DFT results

## laurionite-type BaHIO(100) surface, H-terminated, with Ba beneath
r²SCAN+rVV10 results
occupied surface-state energy relative to the VBM: 0.39 eV
onset of empty surface states below the bulk CB edge: 0.35 eV
scalar surface stress ½ Tr f (positive if tensile): 0.0 N/m